Simulation summary

| crystal | space group | method | result |
|---|---|---|---|
| InZnMn₂ | P4/mmm | r²SCAN | (ρλ)_max (worst transport axis) 36.8 ×10⁻¹⁶ Ω m² |
| Rh₆HfY₅ | Immm | r²SCAN | mean atoms-in-molecules (AIM) basin volume for Y 14.4 Å^3; mean atoms-in-molecules (AIM) basin volume for Hf 14.0 Å^3; mean atoms-in-molecules (AIM) basin volume for Rh 24.6 Å^3 |
| C₂₂H₂₂Ag₂N₈O₆S₂ | P-1 | r²SCAN + spin-orbit coupling | magnitude of the valence-band spin splitting 0.00 meV; k-linear spin-splitting coefficient of the valence band 0.00 eV Å; conduction-electron spin splitting 0.00 meV; CB spin-splitting coefficient α 0.00 eV Å |
| RuSc₆As₂ | P-62m | r²SCAN | occupation n_4p per As atom 4.1; mean energy of the filled arsenic 4p states measured from the Fermi level -3.63 eV |
| inverse Heusler RuFe₂Ge | - | r²SCAN | occupation n_4p per Ge atom 3.1; mean energy of the filled germanium 4p states measured from the Fermi level -4.71 eV |
| TiZr₃Am₄O₁₄ | R-3m | r²SCAN shifted to the HSE06 gap | photon energy at which the direct absorption coefficient reaches 1 μm⁻¹ 3.10 eV; calculated optical absorption onset relative to Eg 0.15 eV; photon energy at which the direct absorption coefficient reaches 10 μm⁻¹ 3.24 eV; direct contribution to the absorption coefficient at 589 nm 0.00 per μm; maximum theoretical PV efficiency for a 0.5-micrometer-thick absorber (direct absorption only) 3.6 % |
| SnInZn | P-1 | r²SCAN | shortest Zn–Zn distance 2.61 Å; first-neighbor distance r(Zn–Sn) 2.81 Å; first-neighbor distance r(Zn–In) 2.90 Å |
| Ca3PdZn2 | Pnma | r²SCAN | mean atoms-in-molecules (AIM) basin volume for Ca 16.8 Å^3; mean atoms-in-molecules (AIM) basin volume for Pd 31.9 Å^3; mean atoms-in-molecules (AIM) basin volume for Zn 36.8 Å^3 |
| CuAg₂Cl₆ | P2₁/c | r²SCAN+U+rVV10 | silver 4d density of states at the Fermi energy per eV per silver atom 0.076; copper 3d density of states at the Fermi energy per eV per copper atom 0.003; chlorine 3p density of states at the Fermi energy per eV per chlorine atom 0.052 |
| Tl₄Si₅O₁₂ | C2/c | r²SCAN | first-neighbor distance r(Si–O) 1.60 Å; first-neighbor distance r(Tl–O) 2.47 Å |
| AlTlCs₂H₆ | Fm-3m | r²SCAN shifted to the HSE06 gap + spin-orbit coupling | static refractive index n(0) 2.32; high-frequency dielectric constant ε∞ 5.38; RI at 589 nm 2.83; photon energy at which the direct absorption coefficient reaches 1 μm⁻¹ 2.06 eV; calculated optical absorption onset relative to Eg 0.45 eV; photon energy at which the direct absorption coefficient reaches 10 μm⁻¹ 2.36 eV |
| Ga₄GeSb₂Te | I-42m | r²SCAN+rVV10 | calculated minimum direct energy gap 0.56 eV; calculated band gap including spin-orbit coupling 0.36 eV |
| UCrSe₄ | P2/m | HSE | calculated minimum direct energy gap 1.47 eV |
| IrRhMgGe | F-43m | r²SCAN | Fermi-level density of states g(EF) in the presence of SOC 0.37 per eV per atom |
| KMgAlH6 | P312 | HSE | calculated minimum direct energy gap 4.19 eV; calculated band gap including spin-orbit coupling 4.17 eV |
| Ru₂CoY₃ | P4/mmm | r²SCAN | mean atoms-in-molecules (AIM) basin volume for Y 14.8 Å^3; mean atoms-in-molecules (AIM) basin volume for Co 22.1 Å^3; mean atoms-in-molecules (AIM) basin volume for Ru 25.2 Å^3 |